DFT results

HSE06+SOC gives a Ge$_{1-x}$Sn$_x$ (x = 0.09375)/Si$_{0.4375}$Ge$_{0.4375}$Sn$_{0.125}$ heterostructure, pseudomorphic on Ge(110) a conduction band offset (second layer relative to the first layer) of 0.0365 eV, a valence band offset (first layer relative to the second layer) of 0.344 eV, a theoretical E$_g$(first layer) of 0.364 eV and a theoretical E$_g$(second layer) of 0.744 eV.
HSE06+SOC gives a GaAs/In$_{0.375}$Al$_{0.625}$As$_{0.1875}$P$_{0.8125}$ heterostructure, pseudomorphic on GaAs(110) a conduction band offset (second layer relative to the first layer) of 0.107 eV, a valence band offset (first layer relative to the second layer) of 0.672 eV, a theoretical E$_g$(first layer) of 1.30 eV and a theoretical E$_g$(second layer) of 2.08 eV.
HSE06+SOC predicts that a Zn$_{0.1875}$Cd$_{0.125}$Mg$_{0.6875}$S/Zn$_{0.1875}$Mg$_{0.8125}$S$_{0.3125}$Se$_{0.4375}$Te$_{0.25}$ heterostructure, pseudomorphic on Zn$_{0.3125}$Mg$_{0.6875}$Se(001) has a conduction band offset (second layer relative to the first layer) of 0.137 eV, a valence band offset (first layer relative to the second layer) of -0.944 eV, a theoretical E$_g$(first layer) of 3.57 eV and a theoretical E$_g$(second layer) of 2.77 eV.
HSE06+SOC gives Hg0.5625Cd0.4375S0.75Se0.25/Hg0.1875Cd0.8125Se on InP(001) a conduction band offset (second layer relative to the first layer) of 0.308 eV, a valence band offset (first layer relative to the second layer) of -0.208 eV, a theoretical E$_g$(first layer) of 0.860 eV and a theoretical E$_g$(second layer) of 0.959 eV.